r2SCAN+rVV10 run on trigonal PtNiCuAl3 [P3m1], -1.2% uniaxial strain along [1-100] (remark: doubtful) finished: strain energy E_s = 0.741 meV/atom
GAM run on monoclinic NiP2 [C2/c], +3% biaxial strain in the (010) plane finished: strain energy E_s = 17.93 meV/atom, average in-plane normal stress (+ tensile, − compressive) = 6.286 GPa
LDA run on tetragonal Cu2CdGeSe4, -3.6% biaxial strain in the (001) plane finished: strain energy E_s = 14.42 meV/atom, average in-plane normal stress (+ tensile, − compressive) = -2.967 GPa
r2SCAN run on rhombohedral Y2Sc2AlN5 [R3m], -1% uniaxial strain along [1-100] finished: strain energy E_s = 1.090 meV/atom, uniaxial stress (tension positive) = -2.937 GPa
PBEsol run on post-perovskite MgGeO3, +2% biaxial strain in the (010) plane finished: strain energy E_s = 9.773 meV/atom, average in-plane normal stress (+ tensile, − compressive) = 8.206 GPa
rVV10 run on monoclinic BiSbSTeSe [Cm], -1% biaxial strain in the (100) plane finished: strain energy E_s = 1.384 meV/atom, average in-plane normal stress (+ tensile, − compressive) = -0.740 GPa
r2SCAN+D3(BJ) run on monoclinic SO3 [P21/c], +3% shear strain between [001] and [010] finished: strain energy E_s = 0.306 meV/atom, shearing stress = 0.255 GPa
PBEsol run on tetragonal GaAl3N4 [P-4m2], -2.4% biaxial strain in the (001) plane finished: strain energy E_s = 11.07 meV/atom, average in-plane normal stress (+ tensile, − compressive) = -7.076 GPa
PBEsol run on Na4RaP2 [R-3m], -3% uniaxial strain along [1-100] finished: strain energy E_s = 4.380 meV/atom, uniaxial stress (tension positive) = -1.837 GPa
PBEsol run on chalcopyrite CdSnAs2, +2% uniaxial strain along [110] finished: strain energy E_s = 2.237 meV/atom, uniaxial stress (tension positive) = 1.274 GPa
PET-MAD-S 1.6 (machine-learned potential) run on ZnTe, +0.8% uniaxial strain along [111] finished: strain energy E_s = 0.492 meV/atom, uniaxial stress (tension positive) = 0.657 GPa
r2SCAN run on delafossite YCuO2 [R-3m], +2% uniaxial strain along [11-20] finished: strain energy E_s = 2.828 meV/atom, uniaxial stress (tension positive) = 2.943 GPa